First-principles data

r2SCAN with HSE06 band edges gives a nitrogen-site vacancy (VN) in wurtzite-derived N₄WZn₃ (on the 2a site, fractional coordinates 0, 0.14, 0.62) (remark: further charges may be stable) a transition level above valence band (+2/+1) of 0.58 eV, a transition level below conduction band (+2/+1) of 3.26 eV, a transition level above valence band (+1/0) of 2.37 eV, a transition level below conduction band (+1/0) of 1.47 eV, a transition level above valence band (0/-1) of 2.75 eV and a transition level below conduction band (0/-1) of 1.10 eV.